Simulation summary

Calculations on N_O defect near the interface between amorphous SiO2 and the amorphous InGaZnO4 beneath it (at a depth of 1.3 Å in amorphous InGaZnO4 from interface 1) with TASK (remark: one site in one model; shallow levels aren't counted; includes a wider rearrangement of the stack; a lower state of another sort isn't counted) yield a stable charge with the Fermi level at the VBM of amorphous InGaZnO4 of 5 e and a stable charge with the Fermi level at the CBM of amorphous InGaZnO4 of -1 e.